Compound, Symmetry, Case, Functional, Remark, Result
junction between Al0.25Ga0.75As0.9375Sb0.0625 and Ge on GaAs(110), -, -, HSE06 + spin-orbit coupling, this method failed a lab check: barrier for electrons, barrier height for electrons going from Al0.25Ga0.75As0.9375Sb0.0625 to Ge -0.158 eV
P63/mmc Hf(0001) on R-3 La4Ti3O12(0001), -, -, r2SCAN+rVV10 with HSE06 band edges, this method failed a lab check: a barrier's change between two metals on one substrate, barrier height ΦBn 0.344 eV; barrier height ΦBp 4.15 eV
rhombohedral KDyS2(10-14)/hexagonal MoSe2(0001) heterojunction, -, -, r2SCAN+rVV10 with HSE06 band edges, 4f levels left out, barrier height for holes going from KDyS2 to MoSe2 -0.206 eV; barrier height for electrons going from MoSe2 to KDyS2 1.55 eV
amorphous SiO2/HfO2 gate stack with 75% Ge–25% Sr oxide dipole layer, -, -, DFT (r2SCAN), a learned potential made the glass, threshold-voltage change (ΔVTH) -0.500 V; added thickness 2.64 Å; E_form per cation w.r.t. crystalline oxide -0.176 eV
R-3m RbSmSe2(10-14) on Fd-3m Si(110), -, -, r2SCAN+rVV10, -, work of separation per unit area 0.805 J/m2; shortest film–substrate distance 2.39 Å; interface dipole -2.16 eV
"film of cubic Ge(110) on cubic ZnGa2O4(110), coincidence cell 2", -, -, r2SCAN+rVV10, -, work of separation per unit area 1.25 J/m2; shortest film–substrate distance 1.85 Å; interface dipole -0.101 eV
Na(110) on HfO2(111) (baddeleyite structure), -, -, r2SCAN+rVV10, this method failed a lab check: a work of adhesion's change between two substrates, interface separation energy 0.640 J/m2; adhesion work (no more than twice the surface energy of the metal) 0.526 J/m2; wetting angle θ 0 °
Fm-3m Cu(111) on Fm-3m Mg2Ge(111), -, -, r2SCAN+rVV10, this method failed a lab check: work of separation, work of separation per unit area 1.58 J/m2
P63/mmc V2GaC(0001) on Pnna GeAsSe(001), -, -, r2SCAN+rVV10, -, shortest film–substrate distance 2.42 Å; interface dipole -0.0932 eV
film of cubic LiZn(111) on monoclinic NbTe2(20-1), -, -, r2SCAN+rVV10, -, work of separation per unit area 0.914 J/m2; shortest film–substrate distance 2.64 Å; work function of LiZn minus that of NbTe2 -2.08 eV
Pm-3m NiAl(110) on P63/mmc MgMoN2(10-12), -, -, r2SCAN+rVV10, this method failed a lab check: work of separation, work of separation per unit area 2.85 J/m2
tetragonal LiOH(001)/β-TeO3(01-12) heterojunction, -, -, r2SCAN+rVV10 with HSE06 band edges, -, barrier height for holes going from LiOH to TeO3 2.09 eV; barrier height for electrons going from TeO3 to LiOH 5.13 eV
film of orthorhombic AuSn4(001) on palmierite-type Ba3V2O8(0001), -, -, r2SCAN+rVV10, this method failed a lab check: work of separation, work of separation per unit area 0.391 J/m2
full-Heusler Co2MnGe(111)/trigonal BaMg2As2(0001) contact, -, -, r2SCAN+rVV10 with HSE06 band edges, this method failed a lab check: a barrier's change between two metals on one substrate, barrier height ΦBn 0.128 eV; barrier height ΦBp 1.45 eV
film of 3C-Ag(110) on rhombohedral TlBiS2(10-14), -, -, r2SCAN+rVV10, -, shortest film–substrate distance 2.53 Å; interface dipole 0.469 eV
junction between AlSb and In0.375Al0.625As0.1875Sb0.8125 on In0.3125Ga0.6875Sb(001), -, -, HSE06 + spin-orbit coupling, -, barrier height for electrons going from AlSb to In0.375Al0.625As0.1875Sb0.8125 -0.227 eV; barrier height for holes going from AlSb to In0.375Al0.625As0.1875Sb0.8125 -0.0761 eV; computed band gap Eg of AlSb 1.41 eV; computed band gap Eg of In0.375Al0.625As0.1875Sb0.8125 1.10 eV
"film of face-centered cubic Al(110) on orthorhombic CoAsS(100), coincidence cell 4", -, -, r2SCAN+rVV10, -, shortest film–substrate distance 2.29 Å; interface dipole -0.695 eV
P-3m1 TiTe2(0001) on Fm-3m NaF(100), -, -, r2SCAN+rVV10, this method failed a lab check: work of separation, work of separation per unit area 0.232 J/m2
R-3m PdCoO2(01-12) on P63/mmc LiO(0001), -, -, r2SCAN+rVV10, -, shortest film–substrate distance 1.87 Å; interface dipole 2.06 eV
film of hexagonal HfB2(0001) on rhombohedral GeSb2Te4(0001), -, -, r2SCAN+rVV10, this method failed a lab check: work of separation, work of separation per unit area 2.61 J/m2
film of hexagonal WN(10-10) on orthorhombic LaYO3(100), -, -, r2SCAN+rVV10, this method failed a lab check: work of separation, work of separation per unit area 1.81 J/m2
film of MgCu2-type ScNi2(111) on α-SeO2(100), -, -, r2SCAN+rVV10, this method failed a lab check: work of separation, work of separation per unit area 7.83 J/m2
film of tetragonal Si3Ge(112) [diamond structure (110)] on orthorhombic AlGaN2(100) [wurtzite (11-20)], -, -, r2SCAN+rVV10, -, work of separation per unit area 2.45 J/m2; shortest film–substrate distance 1.78 Å; interface dipole 0.579 eV
chalcopyrite BeSiAs2, I-42d, -, r2SCAN+rVV10, -, calculated density 4.13 g/cm³; energy relative to competing phases -118 meV/atom; atomization energy per atom 4.00 eV per atom
2D heterostructure WSi2N4/SnSb2Te4, -, -, r2SCAN+rVV10 with HSE06 band edges, this method failed a lab check: barrier for holes, barrier height for holes going from SnSb2Te4 to WSi2N4 0.749 eV
hexagonal MoSe2(0001)/CrVO4-type InVO4(010) heterojunction, -, -, r2SCAN+rVV10 with HSE06 band edges, -, barrier height for holes going from MoSe2 to InVO4 4.00 eV; barrier height for electrons going from InVO4 to MoSe2 0.753 eV
P63/mmc Zr(0001) on P212121 BaSiO3(001), -, -, r2SCAN+rVV10, this method failed a lab check: work of separation, work of separation per unit area 1.14 J/m2
A15 W(100)/rhombohedral B(01-12) contact, -, -, r2SCAN+rVV10 with HSE06 band edges, this method failed a lab check: a barrier's change between two metals on one substrate, barrier height ΦBn 1.03 eV; barrier height ΦBp 1.02 eV
Pmmn RuB2(001) on Pmn21 Cu3AsS4(010), -, -, r2SCAN+rVV10, this method failed a lab check: work of separation, work of separation per unit area 2.31 J/m2
film of half-Heusler YPtSb(100) on cubic AgBr(100), -, -, r2SCAN+rVV10, -, work of separation per unit area 1.15 J/m2; shortest film–substrate distance 2.75 Å; interface dipole -0.489 eV
OsEuSi2, "P21/m, #11", (100) face, DFT (r2SCAN), -, γ_surf 1.36 J/m2
film of tetragonal Cu2ZnGeSe4(101) on α-Li2O(111), -, -, r2SCAN+rVV10, -, work of separation per unit area 0.335 J/m2; shortest film–substrate distance 1.91 Å; interface dipole 1.41 eV